VMoS₂Se₂ [P3m1, no. 156], As_S center (next to 3 Mo), 1 out of 8 by PBE+D3(BJ) → a 3.231 angstrom, lattice parameter c 11.98 angstrom, doped-site bond distance d_avg, averaged over the 3 nearest neighbours 2.526 angstrom, relative change in volume per atom -0.227 %
In2GaAl3As6 [C2/m], Ge substituting for In, 1 in 6 by DFT (LDA) → a 14.26 angstrom, b 3.739 angstrom, lattice parameter c 9.037 angstrom, doped-site bond distance d_avg, averaged over the 8 nearest neighbours 2.836 angstrom, relative change in volume per atom -0.702 %
SnSi₄C₃Ge₂ [Cm, no. 8] by DFT-PBEsol → a 5.989 angstrom, b 3.458 angstrom, lattice parameter c 14.87 angstrom
zinc-blende HfC by DFT-PBEsol → a 4.994 angstrom, density 10.16 g/cm^3, nearest-neighbor distance averaged over all atoms 2.163 angstrom, shortest nearest-neighbor distance 2.163 angstrom [experiment: HfC (Fm-3m): density = 12.7 g/cm³ (ceramic, 298 K)]
ordered MoSe₀.₅Te₁.₅ [P3m1, no. 156] by rev-vdW-DF2 → a 3.475 angstrom, lattice parameter c 13.79 angstrom
PbCdTe₂ [R3̄m, no. 166], Sb_Pb center, 1 out of 7 by DFT (LDA) → a 4.356 angstrom, lattice parameter c 21.14 angstrom, doped-site bond distance d_avg, averaged over the 6 nearest neighbours 3.079 angstrom, relative change in volume per atom -0.528 %
PbSi5N8 [R-3m], C substituting for N (next to 1 Pb and 3 Si), 1 in 16 by DFT-PBEsol → a 5.674 angstrom, lattice parameter c 14.25 angstrom, doped-site bond distance d_avg, averaged over the 4 nearest neighbours 1.940 angstrom, relative change in volume per atom 0.634 %
WTe₂, sheet, biaxially strained in-plane by -0.75% by DFT-PBE → a 3.532 angstrom, thickness t measured between outermost atomic centres 3.667 angstrom
α-Si₃N₄ [P31c, no. 159], Ga_Si center (site 2 of 2), 1 out of 12 by DFT (LDA) → a 7.834 angstrom, lattice parameter c 5.607 angstrom, doped-site bond distance d_avg, averaged over the 4 nearest neighbours 1.864 angstrom, relative change in volume per atom 2.179 %
ZrSiC₂ [P3m1, no. 156], vanadium on the Zr site (site 3 of 3), V doping level: 11.1% by DFT-PBEsol → a 3.282 angstrom, lattice parameter c 16.54 angstrom, doped-site bond distance d_avg, averaged over the 4 nearest neighbours 1.931 angstrom, relative change in volume per atom -2.153 %
CuZn [R3̄m, no. 166] by DFT-PBEsol → a 2.630 angstrom, lattice parameter c 12.45 angstrom, density 8.611 g/cm^3, nearest-neighbor distance averaged over all atoms 2.571 angstrom, shortest nearest-neighbor distance 2.571 angstrom [experiment: CuZn (zhanghengite, Pm-3m): density = 8.32 g/cm³ (calculated from X-ray cell)]
MgCu₂SnSe₄ [C2/m, no. 12] by DFT-PBE → a 12.69 angstrom, b 3.767 angstrom, lattice parameter c 7.071 angstrom, density 5.776 g/cm^3, nearest-neighbor distance averaged over all atoms 2.596 angstrom, β angle of the conventional unit cell 94.73 degrees [experiment: MgCu2SnSe4 (tetragonal, I-42m): density = 5.197 g/cm³ (polycrystal, calculated from X-ray cell)]